Task: estimate the r²SCAN+rVV10 result for tetragonal (P42/nmc) Hf0.5Zr0.5O2 (clamped to the polar phase's (111) plane at +1% biaxial strain, in its own lowest orientation, one quasi-random Hf16Zr16O64 cell) (remark: this method missed its lab check; functionals disagree widely).
Answer: average clamped static dielectric constant 73.8, static ε^S33 in the film frame, fourfold axis at ~55° to the film normal 45.0, ε_min^S (static, smallest principal value) 17.4, intermediate principal low-frequency dielectric constant at constant strain, ionic plus electronic 62.9 and largest principal static εr at constant strain 141.1

Task: estimate the r²SCAN+rVV10 result for HfO2 in the monoclinic P21/c phase (at zero stress).
Answer: average clamped static dielectric constant 17.3, ε_min^S (static, smallest principal value) 14.2, intermediate principal low-frequency dielectric constant at constant strain, ionic plus electronic 18.0 and largest principal static εr at constant strain 19.7

Task: estimate the LDA result for Ce-doped monoclinic HfO2 (P21/c) with 12.5% of cation sites substituted (zero pressure, one Hf28Ce4O64 SQS).
Answer: average clamped static dielectric constant 19.2, ε_min^S (static, smallest principal value) 16.2, intermediate principal low-frequency dielectric constant at constant strain, ionic plus electronic 19.7 and largest principal static εr at constant strain 21.8

Q: What does r2SCAN give for ZrO2 in the monoclinic P21/c phase (lattice-matched to the polar phase's (111) plane under +1% biaxial strain, in its own preferred orientation by energy) (remark: not checked against measurements)?
A: The average clamped static dielectric constant is 21.6, the static κ normal to the film at fixed strain, with the long axis about 55° and the 2-fold axis about 55° off the film normal and the normal in the obtuse angle is 22.8, the one third of the trace of the optical dielectric tensor is 5.04, the ε_min^S (static, smallest principal value) is 18.7, the intermediate principal low-frequency dielectric constant at constant strain, ionic plus electronic is 22.6 and the largest principal static εr at constant strain is 23.7.

Q: What does LDA give for Ti-doped monoclinic HfO2 (P21/c) with 18.8% of cation sites substituted (zero pressure, one Hf26Ti6O64 SQS)?
A: The average clamped static dielectric constant is 20.2, the ε_min^S (static, smallest principal value) is 15.9, the intermediate principal low-frequency dielectric constant at constant strain, ionic plus electronic is 21.2 and the largest principal static εr at constant strain is 23.6.

Task: estimate the HSE06 result for P21/c-phase Hf0.5Zr0.5O2 with 12.5% of cation sites Gd, 6.25% of cation sites Ge and 3.12% of O sites vacant to compensate charge (zero pressure, one Hf13Zr13Gd4Ge2O62 SQS) (remark: the cell is held, and may deform if free).
Answer: average clamped static dielectric constant 18.1, ε_min^S (static, smallest principal value) 15.7, intermediate principal low-frequency dielectric constant at constant strain, ionic plus electronic 18.5 and largest principal static εr at constant strain 20.0

Task: estimate the r2SCAN result for monoclinic (P21/c) HfO2 with La on 6.25% of cation sites and F on 3.12% of anion sites (zero pressure, one Hf30La2O62F2 SQS).
Answer: average clamped static dielectric constant 18.7, ε_min^S (static, smallest principal value) 15.6, intermediate principal low-frequency dielectric constant at constant strain, ionic plus electronic 19.2 and largest principal static εr at constant strain 21.2

Q: What does r²SCAN+rVV10 give for monoclinic P21/c Hf0.5Zr0.5O2 with 12.5% cation-site Bi doping and 3.12% of O sites vacant for charge compensation (zero pressure, one Hf14Zr14Bi4O62 SQS)?
A: The average clamped static dielectric constant is 21.1, the ε_min^S (static, smallest principal value) is 17.3, the intermediate principal low-frequency dielectric constant at constant strain, ionic plus electronic is 21.3 and the largest principal static εr at constant strain is 24.6.

Task: estimate the HSE06 result for polar orthorhombic HfO2 (space group 29) with a cation-site Ce fraction of 18.8% (zero pressure, one Hf26Ce6O64 SQS).
Answer: average clamped static dielectric constant 25.1, clamped static relative permittivity along a (long axis) 21.2, strain-clamped static dielectric constant εbb 25.9 and polar-axis (c) static dielectric constant, strain-clamped 28.1

Task: estimate the r2SCAN result for monoclinic P21/c Hf0.5Zr0.5O2 with 3.12% cation-site Be doping and 1.56% of O sites vacant for charge compensation (coherent with the (111) plane of the polar phase at -2% biaxial strain, in its own most stable orientation, one SQS supercell (Zr16Hf15BeO63)) (remark: not checked against measurements; the monoclinic phase is strongly distorted).
Answer: average clamped static dielectric constant 22.4, εzz(0) at fixed strain, z along the film normal, long axis ≈55° and twofold axis ≈55° from z, z within its acute angle 22.4, one third of the trace of the optical dielectric tensor 4.65, ε_min^S (static, smallest principal value) 16.5, intermediate principal low-frequency dielectric constant at constant strain, ionic plus electronic 21.8 and largest principal static εr at constant strain 28.8

Q: What does r2SCAN give for polar orthorhombic HfO2 (space group Pca2_1) with 6.25% of the cations replaced by Gd and 3.12% of the anions replaced by F (zero pressure, one Hf30Gd2O62F2 SQS)?
A: The average clamped static dielectric constant is 21.5, the clamped static relative permittivity along a (long axis) is 18.9, the strain-clamped static dielectric constant εbb is 23.3 and the polar-axis (c) static dielectric constant, strain-clamped is 22.4.

Task: estimate the LDA result for monoclinic HfO2, space group P21/c, with Al on 3.12% and Ta on 3.12% of cation sites (zero pressure, one Hf30AlTaO64 SQS).
Answer: average clamped static dielectric constant 17.8, ε_min^S (static, smallest principal value) 14.5, intermediate principal low-frequency dielectric constant at constant strain, ionic plus electronic 18.5 and largest principal static εr at constant strain 20.3

Task: estimate the LDA result for a (001)-oriented anatase TiO2/SnO2 superlattice (1 and 1 cation planes in turn, stress-free, space group I-4m2, the ideal anatase cell's axes a ≤ b, single domain at 0 K and fixed strain) (remark: the same calculation in r2SCAN+rVV10 missed its lab check).
Answer: isotropic average of the static dielectric tensor 35.3, total (electronic + ionic) out-of-plane dielectric constant 13.3, static εr (E ∥ a) 46.3, b-axis static k value 46.3 and static relative permittivity along the c axis 13.3

Task: estimate the r²SCAN+rVV10 result for baddeleyite-type (P21/c) HfO2 with 6.25% of O sites left empty and no charge compensation of the vacancies (variable-cell relaxation to zero stress, Hf32O60 supercell) (remark: not checked against measurements).
Answer: average clamped static dielectric constant 17.8, one third of the trace of the optical dielectric tensor 5.41, ε_min^S (static, smallest principal value) 14.2, intermediate principal low-frequency dielectric constant at constant strain, ionic plus electronic 18.6 and largest principal static εr at constant strain 20.5

Q: What does HSE06 give for monoclinic P21/c ZrO2 with 12.5% cation-site Sb doping and 3.12% of O sites vacant for charge compensation (zero pressure, one Zr28Sb4O62 SQS)?
A: The average clamped static dielectric constant is 22.8, the ε_min^S (static, smallest principal value) is 18.9, the intermediate principal low-frequency dielectric constant at constant strain, ionic plus electronic is 23.0 and the largest principal static εr at constant strain is 26.4.

Task: estimate the LDA result for a rock-salt MgO supercell with 2 of its 16 Mg atoms replaced by Be (one quasi-random cell, (111) film clamped to the lattice of TiN, space group P1, pseudocubic axes a ≤ b ≤ c, single domain at 0 K and fixed strain) (remark: the same calculation in r2SCAN+rVV10 missed its lab check; r2SCAN+rVV10 misses the rise in permittivity seen in real (Be,Mg)O films).
Answer: isotropic average of the static dielectric tensor 10.0, static relative permittivity along the film normal 9.76, static εr (E ∥ a) 9.72, b-axis static k value 9.76 and static relative permittivity along the c axis 10.5

Q: What does r²SCAN+rVV10 give for Ti-doped monoclinic ZrO2 (P21/c) with 12.5% of cation sites substituted (coherent with the (001) plane of the polar phase at -2% biaxial strain, in its own most stable orientation, one SQS supercell (Zr28Ti4O64)) (remark: not checked against measurements)?
A: The average clamped static dielectric constant is 21.3, the zero-frequency out-of-plane permittivity, strain-clamped, with the long axis along the film normal and an in-plane twofold axis is 17.2, the one third of the trace of the optical dielectric tensor is 5.16, the ε_min^S (static, smallest principal value) is 16.8, the intermediate principal low-frequency dielectric constant at constant strain, ionic plus electronic is 23.2 and the largest principal static εr at constant strain is 24.0.

Q: What does LDA give for HfO2:(La,Ta) in the polar Pca2₁ phase, on 6.25% and 6.25% of cation sites respectively (zero pressure, one Hf28La2Ta2O64 SQS)?
A: The average clamped static dielectric constant is 22.8, the clamped static relative permittivity along a (long axis) is 20.4, the strain-clamped static dielectric constant εbb is 25.4 and the polar-axis (c) static dielectric constant, strain-clamped is 22.6.

Task: estimate the LDA result for the tetragonal (P42/nmc) phase of Hf0.5Zr0.5O2 doped with Ca on 6.25% of cation sites, with 3.12% of the O sites vacant for charge compensation (coherent with the (001) plane of the polar phase at +2% biaxial strain, in its own most stable orientation, one SQS supercell (Hf15Zr15Ca2O62)) (remark: the same calculation in r2SCAN+rVV10 missed its lab check; the tetragonal cell is distorted, and is tetragonal only on average).
Answer: average clamped static dielectric constant 31.9, static permittivity normal to the film at fixed strain, with its fourfold axis in the film's plane 37.4, ε_min^S (static, smallest principal value) 24.6, intermediate principal low-frequency dielectric constant at constant strain, ionic plus electronic 30.3 and largest principal static εr at constant strain 40.8

Q: What does PBEsol give for Ti-doped monoclinic HfO2 (P21/c) with 6.25% of cation sites substituted (coherent with the (111) plane of the polar phase at +2% biaxial strain, in its own most stable orientation, one SQS supercell (Hf30Ti2O64)) (remark: not checked against measurements)?
A: The average clamped static dielectric constant is 20.7, the static κ normal to the film at fixed strain, with the long axis about 55° and the 2-fold axis about 55° off the film normal and the normal in the obtuse angle is 21.7, the one third of the trace of the optical dielectric tensor is 5.27, the ε_min^S (static, smallest principal value) is 16.4, the intermediate principal low-frequency dielectric constant at constant strain, ionic plus electronic is 22.4 and the largest principal static εr at constant strain is 23.3.

Task: estimate the LDA result for the tetragonal (P42/nmc) phase of HfO2 doped with Al on 6.25% of cation sites, with 1.56% of the O sites vacant for charge compensation (coherent with the (111) plane of the polar phase at +2% biaxial strain, in its own most stable orientation, one SQS supercell (Hf30Al2O63)) (remark: the same calculation in r2SCAN+rVV10 missed its lab check; the tetragonal cell is distorted, and is tetragonal only on average).
Answer: average clamped static dielectric constant 32.3, static ε^S33 in the film frame, fourfold axis at ~55° to the film normal 26.9, ε_min^S (static, smallest principal value) 22.0, intermediate principal low-frequency dielectric constant at constant strain, ionic plus electronic 30.3 and largest principal static εr at constant strain 44.7

Q: What does r2SCAN give for Nd-doped polar orthorhombic HfO2 (Pca2₁) with Nd on 6.25% of cation sites and charge-compensating vacancies on 1.56% of O sites (zero pressure, one Hf30Nd2O63 SQS)?
A: The average clamped static dielectric constant is 22.4, the clamped static relative permittivity along a (long axis) is 19.8, the strain-clamped static dielectric constant εbb is 23.8 and the polar-axis (c) static dielectric constant, strain-clamped is 23.5.

Q: What does LDA give for perovskite-phase SrZrO3 ((001) thin film at a biaxial misfit strain of +3%, Pnma symmetry, a ≤ b in pseudocubic notation, single-domain state at 0 K, mechanically clamped) (remark: not checked against measurements)?
A: The isotropic average of the static dielectric tensor is 52.1, the static relative permittivity along the film normal is 29.7, the static εr (E ∥ a) is 63.2, the b-axis static k value is 63.2 and the static relative permittivity along the c axis is 29.7.

Task: estimate the r²SCAN+rVV10 with PBEsol's Born charges and ε∞ result for Mg/Sb co-substituted anatase TiO2 with 1 Mg and 2 Sb on the Ti sublattice per 8 f.u. (lowest-energy configuration in the search, zero-stress geometry, symmetry P2, a ≤ b along the parent anatase axes, single-domain crystal at constant strain, 0 K) (remark: this method missed its lab check).
Answer: isotropic average of the static dielectric tensor 25.2, static εr (E ∥ a) 29.6, b-axis static k value 29.6 and static relative permittivity along the c axis 16.4